amorphous SiO2 surface bearing 4.1 OH groups per nm², (2,4-dimethylpentadienyl)(ethylcyclopentadienyl)ruthenium adsorbed on a full inhibitor layer of acetic acid (bound by AcOH + OH* → C2H3O2* + H2O; 3.4 per nm²), less one molecule per cell,, 1.45 nm² supercell; rev-vdW-DF2//r2SCAN+rVV10 (remark: not checked against measurements; one patch of a glass that a learned potential made; the slab has a lower form); molecular adsorption energy, E(surface + molecule) − E(surface) − E(molecule) -0.71 eV
bare Ru(0001), bis(cyclopentadienyl)ruthenium adsorbed on a full inhibitor layer of bis(dimethylamino)dimethylsilane (bound by SiMe2(NMe2)2 → SiC6H17N2* + ½ H2; 1.9 per nm²), less one molecule per cell,, 1.57 nm² cell; optB88-vdW//r2SCAN+rVV10 (remark: not checked against measurements; it binds more strongly between the inhibitors); molecular adsorption energy, E(surface + molecule) − E(surface) − E(molecule) -1.16 eV
β-Si3N4(0001) surface terminated with 6.0 OH nm⁻² and 6.0 NH nm⁻², H2 adsorbed on a full inhibitor layer of (dimethylamino)trimethylsilane (bound by SiMe3(NMe2) + H* → SiC3H9* + C2H7N; 2.0 per nm²), 1.50 nm² supercell; ωB97M-V//r2SCAN+rVV10 (remark: r2SCAN+rVV10 missed its lab check on layers' densities and losses; the slab has a lower form); molecular adsorption energy, E(surface + molecule) − E(surface) − E(molecule) -0.03 eV
bare (110) face of tungsten, HfCl4 adsorbed on a full inhibitor layer of (dimethylamino)dimethyl(octyl)silane (bound by SiMe2(nOct)(NMe2) → SiC11H26N* + CH3*; 1.3 per nm²), 1.48 nm² supercell; optB88-vdW//r2SCAN+rVV10 (remark: not checked against measurements; it binds more strongly between the inhibitors); molecular adsorption energy, E(surface + molecule) − E(surface) − E(molecule) -0.76 eV